Computed values

reaction Mo(CH2CHCH2)Cp(CO)2* → Mo(CH2CHCH)Cp(CO)2* + H* on Mo(110) precovered with 1.7 CH2CHCH2 per nm², simulation cell of 1.75 nm² in the surface plane
functional: rev-vdW-DF2
remark: this method missed its lab check on clean surfaces' barriers; an adsorbed state may be short-lived
activation barrier from the adsorbed reactant: 0.46 eV

SiCl<sub>3</sub>CH<sub>3</sub>* dissociation into CH<sub>3</sub>* and SiCl<sub>3</sub>* on Ru(0001)
functional: optB88-vdW//rev-vdW-DF2
remark: the same calculation in rev-vdW-DF2 missed its lab check; further bonds break past the saddle
activation barrier from the adsorbed reactant: 0.60 eV
energy of the transition state relative to the gas-phase reactant: -0.12 eV